Simulation summary

When TiLi3NaS4 in P-43m is calculated with PET-MAD-S 1.6 (machine-learned potential), the bulk modulus is 24 GPa.
We ran HSE06 on CuRhZrSc in F-43m ((001) in-plane biaxial strain of +1.5%) and found that its lowest optical phonon at the zone centre (negative if imaginary) is 62.89 cm⁻¹.
We ran r2SCAN on Mn2BaSb2 in I4/mmm (remark: not the ground state; doubtful: it relaxed to a cell whose proportions differ from the given one's by over 8%) and found that its volume is 28.7 Å³ per atom.
When Sr3PBr3 in Pm-3m is calculated with r2SCAN, the static dielectric constant is 9.7.
When InLiRb2Br2Cl4 in P-1 is calculated with PBEsol, the elastic Debye temperature is 144.3 K.
We ran r2SCAN on MgZr3Cu2NiAl2 in Amm2 and found that its density of states within about 0.2 eV of the Fermi level is 0.602 states/eV per atom.
We ran rev-vdW-DF2 on CoNi2Pd in R-3m and found that its density of states within about 0.2 eV of the Fermi level is 1.209 states/eV per atom, its mean Fermi velocity is 3.062 10⁵ m/s, its spin polarisation near the Fermi level is -69.24 % and its largest spin moment on one atom is 1.751 μB.
When WNbMo4 in P-3m1 is calculated with PET-OMat-S (machine-learned potential), the lowest optical phonon at the zone centre (negative if imaginary) is 159.4 cm⁻¹.